r²SCAN predicts that HfZrRu2Sb2 (space group P-4m2, no. 115) has a lattice parameter along the a axis of 4.453 angstrom, a length of lattice vector c of 6.303 angstrom, a ρ_calc of 9.506 g/cm^3, an avg. NN distance r_NN of 2.725 angstrom, a minimum first-shell coordination distance d_min of Hf of 2.720 angstrom and a largest Hf–ligand distance in the first coordination shell of 2.720 angstrom.
PET-OMAD-S (machine-learned potential) predicts that AgCuHgSnTe4 (space group I-4, no. 82) has a formation energy per atom of -0.10 eV per atom.
HSE predicts that MgZnO2 (space group P3m1, no. 156) (remark: doubtful: it includes the strain energy of another functional's geometry) has a formation energy per atom of -2.16 eV per atom.
DSH predicts that Cs2SeCl4Br2 (space group I4/mmm) (+3% biaxial strain in the (001) plane) has a calculated bandgap of 3.95 eV.
vdW-DF-cx gives Li2ZnBr2Cl2 (space group Cmm2, no. 35) a formation energy per atom of -1.56 eV per atom.
GGA-PBEsol predicts that KNa2TlBrCl3 (space group Pm, no. 6) (-1.5% biaxial strain in the (001) plane) has a wavenumber of the lowest-lying optical phonon at the Brillouin zone centre (negative if imaginary) of 45.58 cm-1.
r²SCAN predicts that Zn2Cd2SSe2Te (space group P1, no. 1) has a directionally averaged hole effective mass (harmonic mean) of 0.279 m_0, a Hill-averaged shear modulus G_H of 21.35 GPa, a VRH-averaged elastic modulus E of 56.86 GPa, a highest phonon frequency at q = 0 for the cell used in the calculation of 285.5 cm-1, a mixing enthalpy with respect to I-4 Zn4SSe2Te and I-4 Cd4SSe2Te of 4.096 meV atom⁻¹ and a polycrystalline Poisson's ratio ν (Hill average) of 0.332.
optB88-vdW gives AgGeSeS2 (space group C2/m, no. 12) a volume per atom of 23.8 Å³ per atom.
r²SCAN predicts that Li5Pt (space group P4/mmm) has a wavenumber of the lowest-lying optical phonon at the Brillouin zone centre (negative if imaginary) of 91.18 cm-1.
AM05 predicts that La2NiSi (space group R3m, no. 160) has a formation energy per atom of -0.54 eV per atom.
r²SCAN gives SrAuCuSi2 (space group I-4m2) a wavenumber of the lowest-lying optical phonon at the Brillouin zone centre (negative if imaginary) of 70.83 cm-1.
PET-MAD-S 1.6 (machine-learned potential) predicts that Ruddlesden-Popper barium orthostannate has a κ_l,avg (300 K) of 5.934 W m-1 K-1 and an average κ_L at room temperature (isotopically pure) of 5.968 W m-1 K-1.